Simulation summary

Task: estimate the HSE06 on r2SCAN+rVV10 geometries result for rock-salt GaN co-doped with 2.08 at.% Li and 4.17 at.% Hf (cation basis) (fully relaxed, single Ga₄₅Hf₂LiN₄₈ SQS) (remark: the same calculation in r2SCAN+rVV10 missed its lab check).
Answer: relative energy (wurtzite phase = 0) 832.4 meV per formula unit